Calculated properties

At the r2SCAN + SOC level, beta-HgS (space group F-43m, #216) (remark: The undoped crystal's own electrons and holes change the coefficient by 10 μV/K or more up to 10¹⁹ per cm³ at 300 K, up to 10²⁰ at 600 K and up to 10²⁰ at 900 K, and the second set's often at heavier doping and lower temperature too. Those values, of which some even have their sign reversed, hang on the gap, and on giving electrons and holes the same relaxation time. r2SCAN usually makes a gap too narrow. HSE06 gives these bands a gap of 0.37 eV) shows a 300 K intrinsic carrier concentration of 1.6e+18 cm^-3, a 600 K intrinsic carrier concentration of 6.5e+18 cm^-3 and a 900 K intrinsic carrier concentration of 1.5e+19 cm^-3.
At the HSE06 hybrid DFT level, melilite CoGe2O7Sr2 shows an electronic part of the relative permittivity (ε_el) of 2.98, an optical refractive index of 1.73, a refractive index anisotropy (Δn) of 0.013, a reflectance R (hν < E_g) of 0.071 and a high-frequency polarizability α_∞ of 16.9 Å³ per formula unit.
According to r2SCAN + SOC, the strontium magnesium germanide SrMgGe (space group Pnma, #62) (remark: The undoped crystal's own electrons and holes change the coefficient by 10 μV/K or more up to 10¹⁹ per cm³ at 600 K and up to 10²⁰ at 900 K, and the second set's often at heavier doping and lower temperature too. Those values, of which some even have their sign reversed, hang on the gap, and on giving electrons and holes the same relaxation time. r2SCAN usually makes a gap too narrow. HSE06 gives these bands a gap of 0.35 eV) has an intrinsic σ/τ at 300 K of 0.0082 ×10¹⁸ per Ω m s, an intrinsic σ/τ at 600 K of 0.34 ×10¹⁸ per Ω m s and an intrinsic σ/τ at 900 K of 1.7 ×10¹⁸ per Ω m s.
At the r2SCAN meta-GGA level, the yttrium magnesium scandium sulfide YMgScS4 (space group Imma, #74) (at 300 K) shows a phonon frequency below which 50% of the heat is carried of 48 cm-1 and a phonon frequency below which 90% of the heat is carried of 142 cm-1.
At the r2SCAN meta-GGA level, the lithium hafnium fluoride Li2HfF6 (space group P-31m, #162) (at 300 K) shows an a-axis κ_ph within one 100 nm crystallite of 2.6 W/(m K), a phonon thermal conductivity in the b direction inside one 100 nm grain of 2.6 W/(m K) and a grain-interior phonon thermal conductivity parallel to c at 100 nm grain size of 3.2 W/(m K).
According to DFT (PBEsol), FePt5 intermetallic (space group Cmmm, #65) has a minority-spin electron-phonon coupling constant λ of 0.38 and a minority-spin transport electron-phonon coupling constant of 0.42.
According to r2SCAN meta-GGA, Sr6Y2Al4O15 (space group C2) has a one-dimensional rms displacement of Sr atoms at 298 K of 0.097 Å, a one-dimensional rms displacement of Y atoms at 298 K of 0.067 Å, a one-dimensional rms displacement of Al atoms at 298 K of 0.067 Å and a one-dimensional rms displacement of O atoms at 298 K of 0.105 Å.
According to r2SCAN meta-GGA, FGdS (space group P4/nmm, #129) has a r.m.s. amplitude of thermal vibration of Gd along the c-axis at T = 298 K of 0.076 Å, an rms displacement of Gd perpendicular to c at 298 K of 0.068 Å, a r.m.s. amplitude of thermal vibration of S along the c-axis at T = 298 K of 0.078 Å, an rms displacement of S perpendicular to c at 298 K of 0.075 Å, a r.m.s. amplitude of thermal vibration of F along the c-axis at T = 298 K of 0.086 Å and an rms displacement of F perpendicular to c at 298 K of 0.091 Å.
According to r2SCAN meta-GGA, C3La2N6 (space group C2/m, #12) has a high-frequency edge of the phonon DOS of 2225 cm-1, a maximum ω_LO(Γ) of 2223 cm-1, a ⟨ω_ph⟩ of 556 cm-1, a Debye temperature Θ_D based on the mean phonon frequency ⟨ω⟩ of 1068 K, a widest gap in the phonon density of states of 676 cm-1 and a zero-point energy of 103.5 meV per atom.
According to r2SCAN + SOC, holes in Bi2O2S (space group P-3m1) has a Seebeck coefficient S at T = 900 K and doping concentration 1e+18 cm⁻³ of 782 uV/K, a Seebeck coefficient S at T = 900 K and doping concentration 1e+19 cm⁻³ of 586 uV/K, a Seebeck coefficient S at T = 900 K and doping concentration 1e+20 cm⁻³ of 389 uV/K and a Seebeck coefficient S at T = 900 K and doping concentration 1e+21 cm⁻³ of 196 uV/K.
At the HSE06 + SOC level, electrons in the conduction band of rhodium oxide Rh2O3 (space group Pbcn, #60) shows a Seebeck coefficient S at T = 300 K and doping concentration 1e+18 cm⁻³ of -651 uV/K, a Seebeck coefficient S at T = 300 K and doping concentration 1e+19 cm⁻³ of -453 uV/K, a Seebeck coefficient S at T = 300 K and doping concentration 1e+20 cm⁻³ of -262 uV/K and a Seebeck coefficient S at T = 300 K and doping concentration 1e+21 cm⁻³ of -104 uV/K.
According to HSE06 hybrid DFT, the barium strontium sulfide BaSr5S6 (space group C2/m, #12) has an electronic part of the relative permittivity (ε_el) of 4.22, an optical refractive index of 2.05, a refractive index anisotropy (Δn) of 0.003, a reflectance R (hν < E_g) of 0.119 and a high-frequency polarizability α_∞ of 41.7 Å³ per formula unit.
At the r2SCAN meta-GGA level, the lithium gallium chloride LiGaCl4 (space group P21/c, #14) shows an electronic part of the relative permittivity (ε_el) of 2.66, an ionic dielectric constant ε_ion of 3.13, an optical refractive index of 1.63, a refractive index anisotropy (Δn) of 0.054, a reflectance R (hν < E_g) of 0.057 and a high-frequency polarizability α_∞ of 12.6 Å³ per formula unit.
According to r2SCAN meta-GGA, BaClO3V (space group Pnma, #62) has a calculated band gap of 2.52 eV.
According to r2SCAN meta-GGA, Ba2Mg16Al intermetallic (space group R3m, #160) has a resistivity ρ_a at T = 300 K of 42 μΩ cm and an electrical resistivity along the c axis at 300 K of 35 μΩ cm.
According to HSE06 hybrid DFT, CdK2O7P2 (space group C2/c, #15) has an electronic part of the relative permittivity (ε_el) of 2.57, an optical refractive index of 1.60, a refractive index anisotropy (Δn) of 0.007, a reflectance R (hν < E_g) of 0.054 and a high-frequency polarizability α_∞ of 13.6 Å³ per formula unit.
At the HSE06 + SOC level, holes in MgHg2Te3 (space group Cc) shows a Seebeck coefficient S at T = 600 K and doping concentration 1e+18 cm⁻³ of 559 uV/K, a Seebeck coefficient S at T = 600 K and doping concentration 1e+19 cm⁻³ of 363 uV/K, a Seebeck coefficient S at T = 600 K and doping concentration 1e+20 cm⁻³ of 179 uV/K and a Seebeck coefficient S at T = 600 K and doping concentration 1e+21 cm⁻³ of 61 uV/K.
At the r2SCAN meta-GGA level, the barium titanium tantalum oxide Ba7Ti2Ta4O21 (space group R-3m, #166) shows a centre wavenumber of the strongest Raman band of 734 cm-1, a percent of the area under the Raman spectrum due to the strongest band of 40, a Raman scattering efficiency S of the strongest mode of 600 ×10⁻⁹ per cm per sr, a Raman efficiency summed over all modes of 1500 ×10⁻⁹ per cm per sr and an average ion-clamped dielectric constant of 4.57.
According to HSE06 + SOC, hole transport in silver bismuth sulfide AgBiS2 (space group R-3m, #166) has a Seebeck coefficient S at T = 300 K and doping concentration 1e+18 cm⁻³ of 569 uV/K, a Seebeck coefficient S at T = 300 K and doping concentration 1e+19 cm⁻³ of 373 uV/K, a Seebeck coefficient S at T = 300 K and doping concentration 1e+20 cm⁻³ of 194 uV/K and a Seebeck coefficient S at T = 300 K and doping concentration 1e+21 cm⁻³ of 72 uV/K.
According to HSE06 + SOC, electrons in the conduction band of melilite-type Ge2MgO7Sr2 has a Seebeck coefficient S at T = 600 K and doping concentration 1e+18 cm⁻³ of -472 uV/K, a Seebeck coefficient S at T = 600 K and doping concentration 1e+19 cm⁻³ of -277 uV/K and a Seebeck coefficient S at T = 600 K and doping concentration 1e+20 cm⁻³ of -110 uV/K.
At the r2SCAN + SOC level, hole transport in lead hafnium sulfide PbHfS3 (space group Pnma, #62) shows a Seebeck coefficient S at T = 900 K and doping concentration 1e+18 cm⁻³ of 699 uV/K, a Seebeck coefficient S at T = 900 K and doping concentration 1e+19 cm⁻³ of 501 uV/K, a Seebeck coefficient S at T = 900 K and doping concentration 1e+20 cm⁻³ of 304 uV/K and a Seebeck coefficient S at T = 900 K and doping concentration 1e+21 cm⁻³ of 126 uV/K.
According to r2SCAN+rVV10, Sn2WO5 (space group P21/c) (at 300 K) has an a-axis κ_ph within one 100 nm crystallite of 1.1 W/(m K), a phonon thermal conductivity in the b direction inside one 100 nm grain of 0.48 W/(m K) and a grain-interior phonon thermal conductivity parallel to c at 100 nm grain size of 1.4 W/(m K).
According to r2SCAN meta-GGA, AsInO4 (space group Cmcm, #63) has an electronic part of the relative permittivity (ε_el) of 3.42, an ionic dielectric constant ε_ion of 6.03, an optical refractive index of 1.85, a refractive index anisotropy (Δn) of 0.012, a reflectance R (hν < E_g) of 0.089 and a high-frequency polarizability α_∞ of 8.38 Å³ per formula unit.
According to r2SCAN meta-GGA, the barium calcium vanadium oxide BaCa2V2O8 (space group R-3, #148) has a mean Ba on-site force constant of 107 N/m, a mean Ca on-site force constant of 105 N/m, a mean V on-site force constant of 808 N/m and a mean O on-site force constant of 226 N/m.
According to r2SCAN meta-GGA, BaBr2O6 (space group Fdd2, #43) (remark: without LO-TO splitting) has a highest Γ-point phonon frequency of 846 cm-1.
According to r2SCAN+rVV10, Ga4Sb2SeSn (space group I-42m, #121) (at 300 K) has a lattice contribution to the thermal conductivity of 11 W/(m K), a κ_lat without phonon-isotope scattering of 11 W/(m K), a lattice thermal conductivity at a grain size of 100 nm of 4.9 W/(m K), a thermal diffusivity of the lattice of 7.6 mm²/s, a C_V/V of 1.44 MJ/(m³ K) and a heat-capacity-weighted mean anharmonic linewidth relative to frequency (%) of 0.78.
At the HSE06 + SOC level, electrons in the conduction band of In2Se3TeZn (space group P1, #1) shows a Seebeck coefficient S at T = 600 K and doping concentration 1e+18 cm⁻³ of -344 uV/K, a Seebeck coefficient S at T = 600 K and doping concentration 1e+19 cm⁻³ of -162 uV/K and a Seebeck coefficient S at T = 600 K and doping concentration 1e+20 cm⁻³ of -58 uV/K.
At the r2SCAN meta-GGA level, layered perovskite Li2O7SrTa2 (space group Cmcm, #63) shows a Li phonon band center of 341 cm-1, a Sr phonon band center of 137 cm-1, a Ta phonon band center of 182 cm-1 and an O phonon band center of 427 cm-1.
According to HSE06 + SOC, hole transport in Hf2N2S (space group Immm, #71) has a Seebeck coefficient S at T = 900 K and doping concentration 1e+18 cm⁻³ of 622 uV/K, a Seebeck coefficient S at T = 900 K and doping concentration 1e+19 cm⁻³ of 424 uV/K, a Seebeck coefficient S at T = 900 K and doping concentration 1e+20 cm⁻³ of 230 uV/K and a Seebeck coefficient S at T = 900 K and doping concentration 1e+21 cm⁻³ of 70 uV/K.
According to HSE06 hybrid DFT, the scandium molybdenum fluoride ScMoF6 (space group Fm-3m, #225) has an electronic part of the relative permittivity (ε_el) of 2.18, an optical refractive index of 1.48, a refractive index anisotropy (Δn) of 0.000, a reflectance R (hν < E_g) of 0.037 and a high-frequency polarizability α_∞ of 9.08 Å³ per formula unit.
According to r2SCAN + SOC, the calcium indium oxide Ca2In2O5 (space group Ima2, #46) has an intrinsic a-axis thermopower at 900 K of -957 uV/K, a S_b (undoped, 900 K) of -384 uV/K and a Seebeck tensor component S_cc at 900 K without doping of -14 uV/K.
According to r2SCAN meta-GGA, Pr2SnS5 (space group Pbam) has a mean Pr on-site force constant of 118 N/m, a mean Sn on-site force constant of 153 N/m and a mean S on-site force constant of 106 N/m.